First-principles data

F adatom on a freestanding 2H-MoS<sub>2</sub> monolayer was studied in dielectric-dependent range-separated hybrid r2SCAN, where its most stable charge with Fermi level in mid gap equals 0.00 e, its highest stable charge equals 1 e and its lowest stable charge equals -1 e.
Within dielectric-dependent range-separated hybrid r2SCAN, S site substituted by NH in free-standing 2D 1T-HfS<sub>2</sub> is found to have a most stable charge with Fermi level in mid gap of 0.00 e and an only stable charge of 0.00 e.
Within HSE06 hybrid DFT, substitutional Zr on the W site next to Se vacancy in freestanding 2H-WSe<sub>2</sub> monolayer is found to have a most stable charge with Fermi level in mid gap of -1 e, a highest stable charge of 0.00 e and a lowest stable charge of -2 e.
Within dielectric-dependent range-separated hybrid r2SCAN, free-standing single layer of 2H-WS<sub>2</sub> with one W atom removed is found to have a most stable charge with Fermi level in mid gap of 0.00 e, a highest stable charge of 1 e and a lowest stable charge of -2 e.
Ge-for-Sn substitution in a freestanding 1T-phase SnS<sub>2</sub> monolayer was studied in rev-vdW-DF2 (remark: a further charge may be stable), where its most stable charge with Fermi level in mid gap equals 0.00 e.
Within dielectric-dependent range-separated hybrid r2SCAN, NH-for-Se substitution in a suspended 2H-MoSe<sub>2</sub> monolayer is found to have a most stable charge with Fermi level in mid gap of 0.00 e and an only stable charge of 0.00 e.
substitutional Zr on the Mo site next to Te vacancy in freestanding 2H-MoTe<sub>2</sub> monolayer was studied in HSE06 hybrid DFT, where its most stable charge with Fermi level in mid gap equals -1 e, its highest stable charge equals 1 e and its lowest stable charge equals -2 e.
antimony adatom on free-standing single-layer 1T-ZrSe<sub>2</sub> was studied in HSE06 hybrid DFT, where its most stable charge with Fermi level in mid gap equals 1 e, its highest stable charge equals 2 e and its lowest stable charge equals -1 e.
gallium on the nitrogen site in freestanding monolayer h-BN was studied in rev-vdW-DF2 (remark: a further charge may be stable), where its most stable charge with Fermi level in mid gap equals 0.00 e.
Within dielectric-dependent range-separated hybrid r2SCAN, Se site substituted by NH in free-standing 2D 1T-PtSe<sub>2</sub> is found to have a most stable charge with Fermi level in mid gap of 0.00 e and an only stable charge of 0.00 e.
S_ads on the Se surface of free-standing monolayer 2H-WSSe (Janus) was studied in r2SCAN+rVV10, where its most stable charge with Fermi level in mid gap equals 0.00 e.
Within r2SCAN+rVV10, one O adatom on unsupported puckered single-layer SnSe (remark: a further charge may be stable) is found to have a most stable charge with Fermi level in mid gap of 0.00 e.
Within HSE06 hybrid DFT, nitrogen atom replacing sulfur in a free-standing GaS monolayer is found to have a most stable charge with Fermi level in mid gap of -1 e, a highest stable charge of 1 e and a lowest stable charge of -1 e.
Mo on Hf's site in free-standing monolayer 1T-HfSe2 was studied in rev-vdW-DF2, where its most stable charge with Fermi level in mid gap equals -1 e.
Within r2SCAN+rVV10, Te_Se in a penta-PdSe<sub>2</sub> single layer without substrate is found to have a most stable charge with Fermi level in mid gap of 0.00 e.
Within HSE06 hybrid DFT, an adatom of Sb on free-standing monolayer 1T-SnSe2 (remark: a further charge may be stable; a charge is only barely stable) is found to have a most stable charge with Fermi level in mid gap of 1 e, a highest stable charge of 2 e and a lowest stable charge of 0.00 e.